DFT results

formula & system & theory & remark & result \\
\hline
clean Cu(111) & reaction [C4H10O3P]* + HfI4 → I* + [C4H10O3P]HfI3* at a full inhibitor layer of butylphosphonic acid (bound by BuPO3H2 → PC4H10O3* + ½ H2; 5.4 per nm²), less one molecule per cell,, A = 1.48 nm², P = 10 Pa & transition-state theory on rev-vdW-DF2//r2SCAN+rVV10 & not checked against measurements; a lower path may exist; from a constrained structure, not a true saddle; the reference layer relaxed to a lower form; the top may be a constrained point on the way into the layer; with estimated vibrations & log10 of the net rate per site in s⁻¹, ignoring competing reactions (150 °C) -26.7; log10 of the net rate per site in s⁻¹, ignoring competing reactions (250 °C) -21.8; log10 of the net rate per site in s⁻¹, ignoring competing reactions (350 °C) -18.5 \\
clean Co(0001) & reaction [C3H9O3Si]* + Ru(tmm)(CO)3 → [C3H9O3Si]Ru(tmm)(CO)2* + CO (Ru(tmm)(CO)3 = tricarbonyl(trimethylenemethane)ruthenium) at a full inhibitor layer of trimethoxy(propyl)silane (bound by Si(nPr)(OMe)3 → SiC6H15O3* + ½ H2; 1.4 per nm²), A = 1.47 nm², P = 10 Pa & transition-state theory on r2SCAN+rVV10 & not checked against measurements; an upper limit; from a constrained structure, not a true saddle; the final products' energy is unknown; the true top may be higher; with estimated vibrations & log10 of the net rate per site in s⁻¹, ignoring competing reactions (150 °C) -22.3; log10 of the net rate per site in s⁻¹, ignoring competing reactions (250 °C) -18.3; log10 of the net rate per site in s⁻¹, ignoring competing reactions (350 °C) -15.5 \\
clean Mo(110) & reaction Mo(CO)6 → Mo(CO)5* + CO* at a full inhibitor layer of 3-hexyne (bound by hexyne → C6H9* + ½ H2; 3.3 per nm²), 1.54 nm² periodic slab model & optB88-vdW//r2SCAN+rVV10 & not checked against measurements & reaction energy (from the separated reactants to the adsorbed products) -0.78 eV \\
amorphous HfO2 with 6.7 OH per nm² & reaction SiMe3(NHSiMe3) → SiMe3* + NHSiMe3* (with one of the surface's OH pulled off it and onto the Si, so that the unit has no bond to the surface; SiMe3(NHSiMe3) = hexamethyldisilazane), 1.19 nm² cell & HSE06-D3(BJ)//r2SCAN+rVV10 & r2SCAN+rVV10 missed its lab check on barriers; one patch of a glass that a learned potential made & activation barrier (from the adsorbed state) 1.23 eV; transition-state energy (relative to the separated reactants) -0.10 eV \\